Computed values

Task: estimate the DFT (r2SCAN) result for MnP-type ruthenium monophosphide.
Answer: bulk modulus 207 GPa

Q: What does DFT (r2SCAN) give for PbY2O2 in I4/mmm?
A: The volume is 21 Å³ per atom.

Task: estimate the DFT (r2SCAN) result for PbZr2O6 in Pbca.
Answer: formation energy -2.8 eV per atom

Task: estimate the DFT (PBEsol) result for KSc4ZrOsIr3Au2 in P4mm.
Answer: shear modulus 48 GPa and Young's modulus 125 GPa

Task: estimate the DFT (r2SCAN) result for Cu12Al in Im-3.
Answer: density 8.43 g/cm³, energy above competing phases 103 meV/atom, cohesive energy 3.83 eV/atom and states at Fermi level 0.37 per eV per atom

Q: What does r²SCAN+U give for RbNiVO4 in R-3?
A: The shear modulus is 24 GPa and the Young's modulus is 64 GPa.

Task: estimate the DFT (r2SCAN) result for NaLi3O2 in P4/nmm.
Answer: bulk modulus 78 GPa

Task: estimate the r²SCAN+rVV10 result for Li3TlGa2O6 in P-31m.
Answer: density 5.99 g/cm³, energy above competing phases 239 meV/atom and cohesive energy 4.23 eV/atom

Task: estimate the DFT (r2SCAN) result for the ScAg3Hg2(001) surface in C2/m.
Answer: work function 4.2 eV

Task: estimate the r²SCAN+rVV10 result for Mo2Te3Se in R3m.
Answer: density 7.41 g/cm³, energy above competing phases 27 meV/atom and cohesive energy 4.09 eV/atom

Q: What does DFT (r2SCAN) give for the Li4Sc3Zr7Ir8Cu3Sn6Sb4(001) surface in Pm?
A: The surface energy is 1.4 J/m².

Task: estimate the DFT (r2SCAN) result for Zr2O3 in P42/nmc.
Answer: net magnetic moment 0.0 μB per atom